a (110)-oriented InNb5 surface (P4/mmm) (film 7.2 angstroms in thickness) was studied in HSEsol+SOC, where its calculated electronic band gap equals 0.00 eV. Within HSE06, IrTaSr (P4/nmm) is found to have a calculated electronic band gap of 0.00 eV. Within r2SCAN, Ba6PN2 (C2/m) is found to have a calculated electronic band gap of 0.00 eV. AgPd (P-6m2) was studied in OFR2, where its calculated electronic band gap equals 0.00 eV. Within WC, the (101) surface of Ga8Sn (I4/mmm) (8.0 Å film) is found to have a calculated electronic band gap of 0.00 eV. A sheet of HfZrS3Se (C2/m) (1 layer) was studied in HSEsol, where its calculated electronic band gap equals 1.53 eV. NiNb2S4 (P-1) was studied in WC, where its calculated electronic band gap equals 0.00 eV. Within vdW-DF3-opt2, the (101) surface of CuAl5 (P4/mmm) (8.2 Å film) is found to have a calculated electronic band gap of 0.00 eV. Within PBEsol, CoIr3 (Imm2) is found to have a calculated electronic band gap of 0.00 eV. Within MS-PBEl, BiPd4Pt4 (I4/mmm) is found to have a calculated electronic band gap of 0.00 eV. A (100) film of YbCu2Si2 (about 8 Å thick, with Au for the outermost Cu) was studied in HSE06, where its calculated electronic band gap equals 0.00 eV. BiY2SbO6 (R3) was studied in mBJ, where its calculated electronic band gap equals 4.38 eV. Within r2SCAN, Sr5N2S2 (C2/m) is found to have a calculated electronic band gap of 1.13 eV. a (101)-oriented In4CuAu surface (P4/mmm) (film 3.7 angstroms in thickness) was studied in EV93, where its calculated electronic band gap equals 0.00 eV. The (100) surface of HfPtZn (Cmcm) (4.3 Å film) was studied in r2SCAN, where its calculated electronic band gap equals 0.00 eV. Within r2SCAN, a (11-20) surface slab of GaPt2Mg4Ge (thickness: approx. 11 Å, indexing: ordered cell, substitution: Ag for outermost Mg) is found to have a calculated electronic band gap of 0.00 eV. Within r2SCAN+D4, Ag2In (Pnma) is found to have a calculated electronic band gap of 0.00 eV. Within PBEsol, PtNiPdSi2 (Pmc21) is found to have a calculated electronic band gap of 0.00 eV. Within HSE06, a (110)-oriented Sc5As4S surface (I4/m) (film 12.0 angstroms in thickness) is found to have a calculated electronic band gap of 0.00 eV. Within HSE06, the (100) surface of CuGa2AsTe2 (I-4m2) (10.4 Å film) is found to have a calculated electronic band gap of 0.52 eV. Within r2SCAN, Mg4WTe3O16 (C2) is found to have a calculated electronic band gap of 2.99 eV. Pt3IrSc2 (R-3m) was studied in r2SCAN, where its calculated electronic band gap equals 0.00 eV. Within HSE06, a (0001)-oriented Ag2RhMg6 surface (P-3m1) (film 8.7 angstroms in thickness) is found to have a calculated electronic band gap of 0.00 eV. Within HSE06, a (001)-oriented Sn3Mg4 surface (Immm) (film 11.3 angstroms in thickness) is found to have a calculated electronic band gap of 0.00 eV. AlGa2Zr6 (P-62m) was studied in r2SCAN, where its calculated electronic band gap equals 0.00 eV. Within HSE06, a (110)-oriented Ga2GeS surface (I-42d) (film 11.9 angstroms in thickness) is found to have a calculated electronic band gap of 1.53 eV. a (110)-oriented CrMo4Ta3 surface (P4/mmm) (film 6.7 angstroms in thickness) was studied in HSEsol, where its calculated electronic band gap equals 0.00 eV. A 2D sheet of PbGeI4 (C2/m) (layer count 1) was studied in HSE06, where its calculated electronic band gap equals 2.97 eV. Within HISS, a (100) surface slab of IrCaP (thickness: approx. 8 Å, indexing: ordered cell, substitution: Sr for outermost Ca) is found to have a calculated electronic band gap of 0.00 eV. Within HSE06, a (11-20)-oriented ZnCo2ScGe2 surface (P-3m1) (film 5.9 angstroms in thickness) is found to have a calculated electronic band gap of 0.00 eV. Within PBEsol+DMFT, a (110)-oriented CoRh2Ru surface (P4/mmm) (film 3.7 angstroms in thickness) is found to have a calculated electronic band gap of 0.00 eV. Within PBEsol, anatase titanium dioxide is found to have a calculated electronic band gap of 2.08 eV. In experiments on TiO2 (I41/amd), the band gap is 3.2 eV (anatase).